First-principles data

SiBrCl* → SiCl* + Br* on the Si/Ti-terminated C54-TiSi2(131) surface (lattice parameters a < b < c)
functional: optB88-vdW//rev-vdW-DF2
remark: the same calculation in rev-vdW-DF2 missed its lab check; further bonds break past the saddle; the top lies below the separated reactants or products
barrier height from the adsorbed reactant to the transition state: -0.01 eV

dissociation step *NH2NH → *NH2 + *NH on the (0001) facet of Ru
functional: optB88-vdW//rev-vdW-DF2
remark: the same calculation in rev-vdW-DF2 missed its lab check
barrier height from the adsorbed reactant to the transition state: 0.54 eV

decomposition step of surface-bound cyclic CCCH2CHCHCCHCH to cyclic CCCHCHCCHCHCH plus adsorbed H on Rh(111)
functional: optB88-vdW//rev-vdW-DF2
remark: the same calculation in rev-vdW-DF2 missed its lab check
barrier height from the adsorbed reactant to the transition state: 0.76 eV

dissociation step *HCOOH → *HCO + *OH on the (111) facet of Ir
functional: optB88-vdW//rev-vdW-DF2
remark: the same calculation in rev-vdW-DF2 missed its lab check
barrier height from the adsorbed reactant to the transition state: 0.39 eV
transition-state energy relative to the gas-phase reactant: -0.37 eV

the reaction cyclo[CCHCH2CHCHCH]* → cyclo[CCHCHCHCHCH]* + H* on Co(0001)
functional: rev-vdW-DF2
remark: this method missed its lab check
barrier height from the adsorbed reactant to the transition state: 0.62 eV

AlCl2F(a) → AlClF(a) + Cl(a) on NiAl(110)-Al/Ni
functional: RPBE//rev-vdW-DF2
barrier height from the adsorbed reactant to the transition state: 0.42 eV
transition-state energy relative to the gas-phase reactant: -0.53 eV

CH3(a) → CH2(a) + H(a) on RhAl(110)-Al/Rh
functional: optB88-vdW//rev-vdW-DF2
remark: the same calculation in rev-vdW-DF2 missed its lab check
barrier height from the adsorbed reactant to the transition state: 0.71 eV

fragmentation of adsorbed SiHN(CH3)2 into N(CH3)2 and SiH adspecies on Si-terminated TaSi2(10-12)
functional: rev-vdW-DF2
remark: this method missed its lab check
barrier height from the adsorbed reactant to the transition state: 0.30 eV